Calculated properties

Q: What does r2SCAN+rVV10 give for Ti$_{3}$SiC$_{2}$(0001)/Cu(111), coincidence cell 2?
A: The work of separation W$_{sep}$ is 4.18 J m⁻², the shortest film–substrate distance is 2.45 angstrom and the interfacial contact potential is -0.0872 eV.

Task: estimate the r2SCAN+rVV10 result for Mo$_{5}$Si$_{3}$(100)/BaZrO$_{3}$(100) (remark: this method failed a lab check: work of separation).
Answer: work of separation W$_{sep}$ 2.09 J m⁻²

Q: What does r2SCAN+rVV10 give for Pt$_{3}$Ge$_{2}$(101)/FeAs$_{2}$(010) (remark: this method failed a lab check: work of separation)?
A: The work of separation W$_{sep}$ is 1.61 J m⁻².

Task: estimate the r2SCAN+rVV10 result for fcc Co(111)/trigonal La$_{2}$O$_{3}$(0001) (remark: this method failed a lab check: work of separation).
Answer: work of separation W$_{sep}$ 1.34 J m⁻²

Task: estimate the r2SCAN+rVV10 result for RbNdSe$_{2}$(0001)/ZnAs(001).
Answer: work of separation W$_{sep}$ 0.234 J m⁻², shortest film–substrate distance 3.49 angstrom and interface dipole potential step ΔV -2.20 eV

Q: What does r2SCAN+rVV10 give for Rb$_{2}$HgO$_{2}$(001)/SrSnO$_{3}$(010)?
A: The work of separation W$_{sep}$ is 1.66 J m⁻², the shortest film–substrate distance is 2.20 angstrom and the interface dipole potential step ΔV is -4.51 eV.

Q: What does r2SCAN+rVV10 give for R-3m RbErO2(0001) on R-3m LiCoO2(10-14)?
A: The work of separation W$_{sep}$ is 0.313 J m⁻², the shortest film–substrate distance is 3.13 angstrom and the interface dipole potential step ΔV is -2.01 eV.

Task: estimate the r2SCAN+rVV10 result for LiZn(100)/LuS(100).
Answer: work of separation W$_{sep}$ 0.995 J m⁻², shortest film–substrate distance 2.48 angstrom and interfacial contact potential 0.994 eV

Task: estimate the r2SCAN+rVV10 result for TaRu(110)/Si$_{2}$N$_{2}$O(010) (remark: this method failed a lab check: work of separation).
Answer: work of separation W$_{sep}$ 2.84 J m⁻²

Q: What does r2SCAN+rVV10 give for SiSe$_{2}$(010)/CuGaSe$_{2}$(101)?
A: The work of separation W$_{sep}$ is 0.320 J m⁻², the shortest film–substrate distance is 2.47 angstrom and the interface dipole potential step ΔV is -0.799 eV.

Task: estimate the r2SCAN+rVV10 result for Pm-3m KZnF3(100) on P63/mmc MoSe2(0001).
Answer: work of separation W$_{sep}$ 0.452 J m⁻², shortest film–substrate distance 2.85 angstrom and interface dipole potential step ΔV 0.458 eV

Task: estimate the r2SCAN+rVV10 result for Im-3m Nb(110) on Pnma CaSnO3(001) (remark: this method failed a lab check: work of separation).
Answer: work of separation W$_{sep}$ 3.86 J m⁻²

Task: estimate the r2SCAN+rVV10 result for AlP(110)/RbLaO$_{2}$(10-14).
Answer: work of separation W$_{sep}$ 0.794 J m⁻², shortest film–substrate distance 1.74 angstrom and interface dipole potential step ΔV 2.14 eV

Task: estimate the r2SCAN+rVV10 result for monoclinic MoO$_{2}$(10-1)/Cu(110), coincidence cell 2.
Answer: work of separation W$_{sep}$ 1.37 J m⁻², shortest film–substrate distance 1.87 angstrom and interfacial contact potential 1.57 eV

Task: estimate the r2SCAN+rVV10 result for ScAl$_{3}$(100)/TiO$_{2}$(100) [P4$_{2}$/mnm] (remark: this method failed a lab check: work of separation).
Answer: work of separation W$_{sep}$ 1.38 J m⁻²

Q: What does r2SCAN+rVV10 give for AlGa$_{3}$N$_{4}$(010) [wurtzite (11-20)]/hexagonal GaN(11-20)?
A: The work of separation W$_{sep}$ is 4.43 J m⁻², the shortest film–substrate distance is 1.89 angstrom and the interface dipole potential step ΔV is -0.218 eV.